When interstitial titanium in wurtzite AlN [P6$_{3}$mc] is calculated with DD-RSH-CAM (remark: a lower state may be missing; this method missed its lab check), the highest stable charge q is 4 e and the lowest charge state that is stable is 0.00 e.

When manganese substituting for tantalum in B-Ta$_{2}$O$_{5}$ is calculated with DD-RSH-CAM (remark: the carriers may be the host's own; a charge may not be stable; this method missed its lab check), the highest stable charge q is 2 e.

We ran DFT-HSE06 on palladium substituting for indium in bixbyite In$_{2}$O$_{3}$ (lattice site of multiplicity 8 and Wyckoff letter a, bonded to 6 O, bond lengths averaging 2.18 Å) (remark: a further charge may be stable) and found that its highest stable charge q is 1 e and its lowest charge state that is stable is 0.00 e.

We ran DD-RSH-CAM on germanium substituting for gallium in 3C-GaP (remark: a lower state may be missing; a further charge may be stable; this method missed its lab check) and found that its highest stable charge q is 1 e.

We ran DD-RSH-CAM on platinum substituting for aluminum in CuAu-ordered GaAlAs$_{2}$ [P-4m2] (chemically ordered alloy) and found that its highest stable charge q is 1 e and its lowest charge state that is stable is -2 e.

We ran DFT-HSE06 on germanium substituting for beryllium in wurtzite BeO (remark: a further charge may be stable) and found that its highest stable charge q is 2 e and its lowest charge state that is stable is -4 e.

We ran r²SCAN+rVV10 with HSE06 band edges on arsenic substituting for germanium in cristobalite-like GeSe$_{2}$ [I-42d] (remark: this method missed its lab check) and found that its highest stable charge q is 1 e and its lowest charge state that is stable is -1 e.

When interstitial carbon in InAl$_{7}$N$_{8}$ [Cm] (chemically ordered alloy) is calculated with DD-RSH-CAM (remark: a lower state may be missing; this method missed its lab check), the highest stable charge q is 4 e and the lowest charge state that is stable is -2 e.

We ran dielectric-dependent range-separated hybrid r²SCAN on substrate-free 1L 2H-MoSe$_{2}$ with one Mo adatom (remark: a charge is only barely stable) and found that its highest accessible stable charge state q is 1 e and its stable charge state, min. is -2 e.

When rhodium substituting for zirconium in monoclinic ZrO$_{2}$ is calculated with DD-RSH-CAM (remark: the carriers may be the host's own; a charge may not be stable; a further charge may be stable), the highest stable charge q is 5 e.

We ran DD-RSH-CAM on As on S's site in 2H-WS2 [P63/mmc] (remark: this method missed its lab check) and found that its highest stable charge q is 0.00 e and its lowest charge state that is stable is -1 e.

We ran DFT-HSE06 on interstitial Mo in diamond-cubic Ge [Fd-3m] (remark: a lower state may be missing; this method missed its lab check) and found that its highest stable charge q is 1 e and its lowest charge state that is stable is 0.00 e.

When rhodium substituting for indium in ZB InP is calculated with DD-RSH-CAM (remark: a charge may not be stable), the highest stable charge q is 2 e.

When zinc substituting for yttrium in Y$_{3}$Al$_{5}$O$_{12}$ garnet is calculated with DFT-HSE06 (remark: a lower state may be missing; a further charge may be stable; not checked against measurements), the highest stable charge q is 2 e and the lowest charge state that is stable is -1 e.

When zinc substituting for niobium in trigonal LiNbO$_{3}$ is calculated with DFT-HSE06 (remark: a charge may not be stable; the carriers may be the host's own; a further charge may be stable), the highest stable charge q is 3 e.

When interstitial Ni in cubic SrTiO3 [Pm-3m] is calculated with DFT-HSE06 (remark: a lower state may be missing; a further charge may be stable; this method missed its lab check), the highest stable charge q is 4 e and the lowest charge state that is stable is 0.00 e.

We ran r²SCAN with HSE06 band edges on P on Si's site in ZrSiO4 [I41/amd] (remark: this method missed its lab check) and found that its highest stable charge q is 1 e and its lowest charge state that is stable is -1 e.

When interstitial Ti in diamond cubic Si [Fd-3m] is calculated with r²SCAN with HSE06 band edges (remark: a lower state may be missing; a charge may not be stable), the highest stable charge q is 2 e.

We ran DFT-HSE06 on interstitial Na in As2Se3 [C2/m] (remark: a lower state may be missing; this method missed its lab check) and found that its highest stable charge q is 1 e and its lowest charge state that is stable is 0.00 e.

When fluorine substituting for nitrogen in h-BN is calculated with DD-RSH-CAM, the highest stable charge q is 2 e and the lowest charge state that is stable is -1 e.

We ran DD-RSH-CAM on boron substituting for phosphorus in In$_{4}$AsP$_{3}$ [P-43m] (chemically ordered alloy) and found that its highest stable charge q is 0.00 e and its lowest charge state that is stable is -2 e.

We ran r²SCAN with HSE06 band edges on interstitial boron in alpha-Ga$_{2}$O$_{3}$ (remark: a lower state may be missing) and found that its highest stable charge q is 3 e and its lowest charge state that is stable is 0.00 e.

We ran DD-RSH-CAM on interstitial As in ceria (CeO2) [Fm-3m] (remark: a lower state may be missing; this method missed its lab check) and found that its highest stable charge q is 5 e and its lowest charge state that is stable is -1 e.

We ran r²SCAN with HSE06 band edges on silicon substituting for yttrium in YAl$_{3}$N$_{4}$ [Cm] (chemically ordered alloy) (remark: this method missed its lab check) and found that its highest stable charge q is 1 e and its lowest charge state that is stable is 0.00 e.